When aluminum-site tungsten (6-fold site) in δ-Pd2Al3 (space group P-3m1) (with 2.38% tungsten) is calculated with DFT (r2SCAN), the a is 4.224 Å, the lattice parameter c is 5.165 Å, the ⟨dNN⟩ (dopant site, 6-fold coordination) is 2.601 Å and the ΔV_atom/V_atom is 0.424 %.